rosiaite-type calcium metaantimonate(11-20) surface, slab thickness = 8.0 Å | r2SCAN+D4 | valence band maximum below the vacuum level: 7.45 eV
rutile titanium dioxide(100) surface in P42/mnm, no. 136, slab thickness = 6.9 Å | r2SCAN+rVV10 (remark: doubtful: it includes the strain energy of another functional's geometry) | specific surface energy: 1.29 J m-2; vs measured: TiO2 (rutile, P42/mnm): mean surface energy 2.2 J/m² (surface enthalpy)
HfZr3Ti2N6 in Cm, neutral N vacancy (next to 2 Hf, 2 Ti and 2 Zr), 36-atom cell | DFT-PBEsol | mean outward relaxation of the nearest neighbours around the defect: 0.067 Å | maximum displacement of a host atom from its unrelaxed position: 0.121 Å
Sb2SSeI2 in P21/m, no. 11 | PBE+D3 | ΔEf: -0.49 eV/atom
TaW(010) surface in Cmmm, no. 65, slab thickness = 18.5 Å | DFT-PBEsol | mean density of states in a window of roughly ±0.2 eV centred on EF: 0.810 states/eV per atom
NiGe (nickel germanide), (001)-oriented slab, ≈9 Å thick, Ge → Al substitution at the outermost Ge sites | optB86b-vdW | work function Φ: 4.20 eV
InGa2Al3N6 in P3m1, neutral Ga vacancy (site 2 of 2), 36-atom cell | DFT-PBEsol | mean outward relaxation of the nearest neighbours around the defect: 0.228 Å | maximum displacement of a host atom from its unrelaxed position: 0.230 Å
Ti2P in P31m | DFT-PBEsol | cell length a: 6.554 Å | c-axis length: 3.465 Å
KICl2 (potassium dichloroiodate) in P21/c, no. 14, neutral Cl_I defect (3-fold site), 32-atom simulation cell, with respect to the elemental phases | MACE-MPA-0 (machine-learned potential) | energy of formation: 0.37 eV
TaMoN2 in P-3m1, no. 164 | DFT-PBE | cell length a: 2.892 Å | c-axis length: 5.783 Å
GaAlPAs in R3m, no. 160, Fe_Ga defect, 1 in every 7 substituted | DFT-PBEsol (remark: doubtful: the moment doesn't fit the electron count, so bands are partly filled on this k-mesh) | total magnetization of the cell: 4.559 Bohr magnetons | maximum site-projected spin moment: 3.048 Bohr magnetons
α-tungsten diphosphide(100) surface, slab thickness = 3.7 Å | DFT-PBEsol | mean density of states in a window of roughly ±0.2 eV centred on EF: 0.578 states/eV per atom
HfTiZrSe4Te2 in Cm, no. 8 | r2SCAN+D3(BJ) | ΔEf: -1.29 eV/atom
Pt2Pd2GeSi3 in Pm, no. 6, Ga_Ge defect, 1 in every 4 substituted | DFT-PBEsol | cell length a: 5.592 Å | unit-cell parameter b: 3.562 Å | c-axis length: 6.028 Å | mean distance between the dopant and its 8 nearest neighbours: 2.638 Å | change in cell volume per atom: -0.265 %
Ga2Al3As5(100) surface in I-4m2, no. 119, slab thickness = 4.1 Å | DFT-PBE | mean NN distance: 2.420 Å | distance between the top and bottom atomic planes of the slab: 2.983 Å | shortest interatomic contact: 2.410 Å
As2S3 (arsenic trisulfide), atomically thin sheet | DFT-PBEsol | valence band maximum below the vacuum level: 5.78 eV
Ta3Nb3Sn2 in Pmm2, Zr substituting for Ta (site 2 of 2), 16.7% Zr | DFT-PBEsol (remark: doubtful) | mean density of states in a window of roughly ±0.4 eV centred on EF: 1.036 states/eV per atom
InGaS2 in P3m1, sheet, 1 layer | MACE-MPA-0+D3(BJ) (machine-learned potential) | cleavage energy: 0.34 J m-2
Y2Sc2InN5 in I4/mmm, no. 139 | PET-MAD-S 1.6 (machine-learned potential) | elastic tensor component C44: 124.2 GPa | Poisson's ratio (Voigt–Reuss–Hill average): 0.203 | longitudinal wave speed cL in a polycrystal: 7.556 km s⁻¹ | transverse elastic wave velocity in the polycrystal: 4.614 km s⁻¹ | Debye temperature ΘD from the average sound velocity: 644.6 K
CsRb2TaO8 in I-42m, no. 121 | PBE0@PBE | calculated electronic band gap: 6.48 eV
AuPS4(100) surface in I-4, no. 82, slab thickness = 13.1 Å | DFT (r2SCAN) | CBM depth below vacuum: 5.36 eV
Ag2Se (silver selenide) in P212121, no. 19 | B3LYP (remark: doubtful) | calculated widest gap in the density of states around EF: 0.428 eV | calculated E_LUMO − E_HOMO: 0.428 eV; vs measured: band gap 0.08 eV (293 K)
TiAl (titanium aluminide) in P-6m2, no. 187, neutral v_Ti defect, supercell of 36 atoms | DFT-PBEsol | mean outward relaxation of the nearest neighbours around the defect: 0.026 Å | maximum displacement of a host atom from its unrelaxed position: 0.059 Å
CdSiBi2(110) surface in I-42d, no. 122, slab thickness = 6.9 Å | HSEsol | calculated minimum direct band gap: 0.367 eV